Within ωB97M(2)//PBE0-D3(BJ), the gas-phase reaction NbMe5 + NH3 → NbMe4(NH2) + CH4 (remark: not checked against measurements; the barrier from the reactants' complex may be much higher) is found to have an activation enthalpy at 298 K (one step, from separated reactants) of 41.2 kJ/mol. the reaction Cu(dmap)2* → Cu(CH3N(CH3)CH2CH(CH2)O)(dmap)* + H* on Al-terminated θ-CuAl2(001) precovered with 15.9 Al per nm² (1.83 nm² cell, dmap: 1-dimethylamino-2-propoxide) was studied in rev-vdW-DF2 (remark: this method missed its lab check on clean surfaces' barriers; the surface itself rearranges; only an estimate, as no saddle converged), where its energy of the transition state relative to the gas-phase reactant equals -2.22 eV and its energy of the transition state less that on the clean surface, both relative to the gas equals 0.77 eV. Within RPBE//rev-vdW-DF2, the reaction Ru(CH3)(Cp)* → Ru(Cp)* + CH3* on Ru(0001) (remark: no saddle, as the path falls straight to the products; the top lies below the separated reactants or products) is found to have an energy of the proposed path's top above the adsorbed reactant of -0.05 eV. The reaction BuNH2 → C4H11N* (in which the surface's N-Si bond parts; BuNH2 = butylamine) on a-Si3N4 with an areal density of 4.3 per nm² for NH2 and 4.3 per nm² for NH (1.16 nm² cell) was studied in r2SCAN+rVV10 (remark: this method missed its lab check on barriers; its edge-sharing tetrahedra may be unusually reactive; one patch of a glass that a learned potential made; the slab has a lower form), where its activation barrier (from the adsorbed state) equals 0.99 eV and its transition-state energy (relative to the separated reactants) equals 0.08 eV. Within transition-state theory on optB88-vdW//r2SCAN+rVV10, tris(acetylacetonato)ruthenium adsorbed on a full inhibitor layer of bis(dimethylamino)dimethylsilane (bound by SiMe2(NMe2)2 + H* → SiC4H12N* + C2H7N; 2.1 per nm²) on amorphous SiO2 with 4.1 OH per nm² (1.45 nm² cell) (remark: not checked against measurements; crowded by its periodic images; one patch of a glass that a learned potential made; the slab has a lower form; with estimated vibrations) is found to have a Arrhenius activation energy of molecular desorption (250 °C) of 1.10 eV, a log10 of the rate constant of molecular desorption in s⁻¹ (150 °C) of 6.2, a log10 of the rate constant of molecular desorption in s⁻¹ (250 °C) of 8.7 and a log10 of the rate constant of molecular desorption in s⁻¹ (350 °C) of 10.4. An O atom (neighbours Ga at 1.82 Å (which has 3 O), Zn at 1.89 Å (4 O), Zn at 1.97 Å (4 O); 3.32 Å from the defect) at an O vacancy (charge +1; the missing O was bonded to 2 In and 1 Ga; nearest metals In at 2.0 Å, Ga at 2.0 Å, In at 2.7 Å, Ga at 2.9 Å and Zn at 3.3 Å) in low-density non-crystalline InGaZnO4 (mass density 5.53 g/cm³) was studied in LAK on r2SCAN geometries (remark: not checked against measurements; a learned potential made the glass; this form is never the stable one in HSE06), where its isotropic ¹⁷O hyperfine coupling equals -39.2 MHz, its principal ¹⁷O hyperfine value (smallest in size) equals -26.2 MHz, its principal ¹⁷O hyperfine value (middle in size) equals -27.1 MHz and its principal ¹⁷O hyperfine value (largest in size) equals -64.3 MHz. the gas-phase dissociative electron attachment e⁻ + H2SO4 → HOSO3 + H⁻ (parent molecule: sulfuric acid) was studied in B2GP-PLYP-D3(BJ)//ωB97X-D3(BJ) (remark: not checked against measurements), where its thermochemical threshold energy at 0 K equals 4.08 eV. Within DFT (PBEsol), a TiN(001)/amorphous ZrO2/TiN(001) MIM structure (interface 2) (remark: one small model of the interface; the same calculation in HSE06 failed its lab check) is found to have an electron barrier from the Fermi level to the oxide's CBM of 0.54 eV. a single gas-phase pair of neutral Si and K atoms (lowest electronic state found, relative to the separate atoms) was studied in scalar-relativistic r2SCAN (remark: not checked against measurements), where its interaction energy (0.15 Å apart) equals 9539.5 eV, its interaction energy (0.2 Å apart) equals 5486.3 eV, its interaction energy (0.25 Å apart) equals 3455.3 eV, its interaction energy (0.3 Å apart) equals 2356.8 eV, its interaction energy (0.35 Å apart) equals 1706.2 eV and its interaction energy (0.4 Å apart) equals 1220.4 eV. Within ωB97M-V//ωB97X-D3(BJ), the gas-phase dissociation Si2HCl5⁻ → Si(SiCl3)Cl2⁻ + H (parent molecule: pentachlorodisilane) (remark: not checked against measurements) is found to have a dissociation energy at 0 K of 1.57 eV. Within rev-vdW-DF2//r2SCAN+rVV10, the removal of one surface atom as HfCl4(g) on initially bare amorphous HfO2 slab with 2.5 O/nm² removed and 2 Cl added in place of each (1.20 nm² cell) (remark: not checked against measurements; a rebuilt layer, which a real surface needn't reach; an upper bound; one patch of a glass that a learned potential made) is found to have a removal energy (at the easiest site found, with any ligands taken from the surface) of 5.06 eV. polar orthorhombic (Pca21) HfO2 with Ti on 3.12% of the cation sites (stress-free, one quasi-random Hf31TiO64 cell, uniform polarization reversal with the polar and spacer layers swapping roles) was studied in r2SCAN meta-GGA (remark: the same calculation in r2SCAN+rVV10 missed its lab check; real films switch at far lower fields), where its intrinsic coercive field from the path's steepest slope (forward) equals 18.0 MV/cm and its intrinsic coercive field from the path's steepest slope (backward) equals 18.0 MV/cm. Within PBE0-D3(BJ)//ωB97X-D3(BJ), the gas-phase dissociative ionization e⁻ + ZrCpCl → ZrCl⁺ + Cp + 2 e⁻ (remark: not checked against measurements) is found to have a thermochemical threshold energy at 0 K of 11.53 eV. Within HSE06 hybrid DFT, oxygen vacancy near the a-ZrO2/a-SiO2 interface (2.7 Å into the amorphous ZrO2 from interface 1, at a site bonded to 3 Zr) (remark: one site in one model) is found to have a net spin moment (charge state +1) of 1 μB, a shortest distance across the vacancy, Zr-Zr (charge state +1) of 3.49 Å and a largest Hirshfeld spin of one atom, on Zr (charge state +1) of 0.45 μB. the gas-phase reaction Ti(N(CH3)2)4 + cyclo[NHSiH2NHSiH2] → Ti(cyclo[NSiH2NHSiH2])(N(CH3)2)3 + HN(CH3)2 (second reactant: a molecular model of a silazane ring of two Si; surface modeled: silicon nitride) was studied in ωB97M-V//ωB97X-D3(BJ) (remark: not checked against measurements; a structure keeps a stray imaginary mode), where its reaction enthalpy at 298 K equals -26.7 kJ/mol, its Gibbs energy of reaction at 100 °C and 1 bar equals -27.9 kJ/mol, its Gibbs energy of reaction at 200 °C and 1 bar equals -27.8 kJ/mol, its Gibbs energy of reaction at 300 °C and 1 bar equals -27.7 kJ/mol and its Gibbs energy of reaction at 400 °C and 1 bar equals -27.5 kJ/mol. Within non-spin-polarized r2SCAN+rVV10//rev-vdW-DF2, Rh(cyclo-C(CHCH3)CHCHCHCH)* → Rh* + cyclo-C(CHCH3)CHCHCHCH* on Rh(211) (remark: the same calculation in rev-vdW-DF2 missed its lab check; these minima needn't be the lowest) is found to have a forward barrier from the local minimum just before the transition state of 0.142 eV and a reverse barrier from the local minimum just after the transition state of 0.144 eV. Within transition-state theory on HSE06-D3(BJ)//r2SCAN+rVV10, tetrakis(dimethylamido)hafnium adsorbed on amorphous Si2N2O surface terminated with 1.7 NH2, 3.4 OH and 3.4 NH groups per nm² (1.18 nm² cell) (remark: not checked against measurements; crowded by its periodic images; one patch of a glass that a learned potential made; the adsorbed molecule has a nearly broken bond; the slab has a lower form) is found to have a Arrhenius activation energy of molecular desorption (250 °C) of 1.36 eV, a log10 of the rate constant of molecular desorption in s⁻¹ (150 °C) of 8.2 and a log10 of the rate constant of molecular desorption in s⁻¹ (250 °C) of 11.3. Within ωB97M-V/SMD//B3LYP-D4, the first transition state in the aqueous oxidation of the Si-Ge bond of Si(SiH3)2(OH)-GeH3 (a cluster model of SiGe) by peracetic acid (3 further explicit waters, etchant at 1 mol/L, multistep oxidation; at this point: Si-O forms and 2 H transfers) is found to have a Si-Ge Wiberg bond order (bond to the leaving group) of 0.83, an intrinsic atomic orbital charge on the central Si of 0.65 e, an intrinsic atomic orbital charge on the leaving Ge of 0.07 e and a Si-O Wiberg bond order (forming bond) of 0.24. Within RPBE-D3//r2SCAN+rVV10, HCl at the mono-F-terminated Si(111) surface, one F per topmost Si (coverage 0.87 per nm², intact) (remark: not checked against measurements; an idealized termination) is found to have an adsorption energy (negative if bound) of -0.11 eV. Within HSE06 (partly with r2SCAN force constants) + T-matrix and Boltzmann transport, the point defect Nb_C in 4H-SiC (4H polytype, quasi-cubic (k) C site, charge +1, Nb relaxed off the site, no free-carrier scattering, 1e20 defects/cm³, 300 K, relaxation-time approximation) (remark: the same calculation in r2SCAN missed its lab check on dopants that give free carriers; the defect's scattering is probably a little low; from a small supercell, whose images affect the defect strongly) is found to have a phonon frequency (below which 50% of the heat is carried) of 2.1 THz and a phonon mean free path (below which 50% of the heat is carried) of 2500 nm. gaseous IrI3 (name: iridium triiodide) was studied in ωB97M-V//ωB97X-D3(BJ) (remark: a ground state's spin is unsure), where its Ir 5d share of the extra electron's orbital in the relaxed anion equals 77 %, its I 5p share of the extra electron's orbital in the relaxed anion equals 22 % and its root-mean-square radius of the extra electron's orbital in the relaxed anion equals 1.7 Å. The etch step HBr(g) → Br (on 1 Al) + H (on 1 O) (HBr splitting its H-Br bond, starting over Al and O) on clean (0001)-oriented α-Al2O3 slab (1.37 nm² cell) was studied in r2SCAN+rVV10, where its zero-point correction to the reaction energy (from the separated reactants to the product) equals 0.18 eV. Within r2SCAN meta-GGA, one added water molecule (whole or as two hydroxyls) in amorphous In-Zn oxide (In:Zn = 1:2) (at a site beside a void where it rests at charge 0 as two hydroxyls, with O bonded to Zn at 1.96 Å, Zn at 1.99 Å, In at 2.21 Å, and O bonded to Zn at 1.95 Å, Zn at 2.11 Å) (remark: a learned potential made the glass; not checked against measurements, and a related check on crystals missed; one site in one model) is found to have an energy as two hydroxyls less that as the whole molecule of -0.13 eV. An In atom (bonded to 6 O; 3.88 Å from the defect) at interstitial H (charge -1; as a hydroxyl; nearest metals Zn at 2.3 Å, Zn at 2.5 Å, Zn at 2.6 Å, In at 2.9 Å and Zn at 2.9 Å) in amorphous In-Ga-Zn oxide (In:Ga:Zn = 1:1:2) was studied in r2SCAN meta-GGA (remark: not checked against measurements; a learned potential made the glass; it may ionize in a larger cell; metals trap two of the electrons, and in HSE06 such forms are almost never as stable as charge +1; includes a lasting rearrangement of the glass; without the cell's charged background, about 0.2 eV higher per unit of positive charge; with the core hole its sign may differ), where its initial-state In 1s binding-energy shift (relative to its element's mean in the defect-free film) equals 0.03 eV and its initial-state In 1s binding-energy shift (relative to the same atom without the defect) equals 0.21 eV. Within rev-vdW-DF2, SiHBr3* dissociation to SiHBr2* + Br* over the hexagonal MoSi2(10-11) surface with Si termination (remark: this method missed its lab check; the saddle is mainly another motion than the bond's breaking; further bonds break past the saddle) is found to have an activation barrier from the adsorbed reactant of 0.30 eV and an energy of the transition state relative to the gas-phase reactant of -0.22 eV. the dissociation step Mo(NH)(CO)(ad) → Mo(NH)(ad) + CO(ad) on β-Mo2N(001) with mixed Mo/N termination was studied in harmonic transition-state theory on optB88-vdW//rev-vdW-DF2 (remark: the same calculation in rev-vdW-DF2 missed its lab check on barriers; an earlier saddle may be higher), where its log10 of the forward rate constant in s⁻¹ (200 °C) equals 6.6, its log10 of the forward rate constant in s⁻¹ (300 °C) equals 7.7 and its log10 of the forward rate constant in s⁻¹ (400 °C) equals 8.5. Within r2SCAN+rVV10, the reaction S(surface) + HCl(g) + 1/2 H2(g) → Cl(surface) + H2S(g) on ML-MoS2 with a substitutional Cl density of 11.5 nm⁻² on S sites (1.40 nm² cell) (remark: not checked against measurements) is found to have a mean reaction energy (from zero up to this coverage) of 1.04 eV and a mean reaction energy (from 8.6 per nm² up to this coverage) of 0.61 eV. Within HSE06 on r2SCAN geometries, a recoiling O atom in MgO in Fm-3m (bonded to 6 Mg, 184-atom cell at 0 K, kicked along [0.59 -0.85 -1], 46° from pointing at a bonded neighbour, on a line that passes 0.8 Å from the Mg atom 3.5 Å ahead, one trajectory after a recoil of 35.7 eV) (remark: not checked against measurements) is found to have an energy stored in the relaxed damage of 9.67 eV. SiF3N(CH3)2 on the Si-terminated IrSi(011) surface (axes b < a < c) was studied in detailed balance with unit sticking on rev-vdW-DF2 (remark: this method missed its lab check on binding energies), where its log10 of the desorption rate constant in s⁻¹ (200 °C) equals 8.7, its log10 of the desorption rate constant in s⁻¹ (300 °C) equals 10.3 and its log10 of the desorption rate constant in s⁻¹ (400 °C) equals 11.4. Within r2SCAN+rVV10, the reaction Si-Si + H2O → Si-OH + H-Si of one molecule with one Si-Si bond in amorphous SiOₓ with x = 1.5 (modelled as Si44O66) (at one 2.33 Å bond picked as typical, with the attacked Si bonded to 3 O and 1 Si, and the leaving Si to 1 O and 3 Si at angles of 104°, 108° and 114° to the bond) (remark: this method missed its lab check on reaction energies; the glass is a bond-switching model) is found to have a free energy of reaction (each gas at 1 bar, 25 °C) of -0.12 eV, a free energy of reaction (each gas at 1 bar, 400 °C) of 0.52 eV and a free energy of reaction (each gas at 1 bar, 900 °C) of 1.33 eV. Within rev-vdW-DF2 on r2SCAN+rVV10 geometries, one Y atom on free-standing monolayer 1T-PtS2 with one S vacancy in the upper face (remark: the same calculation in r2SCAN+rVV10 missed its lab check) is found to have a binding energy (at its deepest site, against the free atom, positive if bound) of 6.48 eV, an energy relative to the free atom (at the transition state for passing through) of -4.45 eV, an energy relative to an adatom on the pristine sheet (at its deepest site) of -1.96 eV and an energy relative to an adatom on the pristine sheet (at the transition state for passing through) of 0.06 eV. The reaction Hf(NMe2)4 → Hf(NMe2)3* + NMe2* (Hf(NMe2)4 = tetrakis(dimethylamido)hafnium) at a full inhibitor layer of C6H6 (bound by C6H6 → C6H5* + ½ H2; 2.7 per nm²) on bare W(110) (1.48 nm² cell) was studied in optB88-vdW//r2SCAN+rVV10 (remark: not checked against measurements; from a constrained structure, not a true saddle; the inhibitors move aside, over an unknown barrier), where its transition-state energy (relative to the separated reactants) equals 1.90 eV, its activation barrier (from the adsorbed state) equals 2.99 eV and its shift of the transition-state energy by the inhibitor (inhibited less uninhibited surface, each at its best site) equals 4.87 eV.